We ran RPBE//rev-vdW-DF2 on CH3CH(CH3)OH adsorbed on Ru(0001) precovered with 3.1 Me-amd per nm² (1.59 nm² cell, Me-amd: N,N'-dimethylacetamidinate) (remark: the same calculation in rev-vdW-DF2 missed its lab check on clean surfaces) and found that its surface binding energy of the adsorbate, E_b (negative if bound) is 0.22 eV. We ran rev-vdW-DF2//r2SCAN+rVV10 on SiH3(NMe2) adsorbed on fluorinated bixbyite In2O3(111), with 10.1 F per nm² (molecularly adsorbed at 0.56 per nm²) (remark: not checked against measurements; one of several forms of this termination) and found that its adsorption energy, negative when adsorption is favourable is -1.12 eV.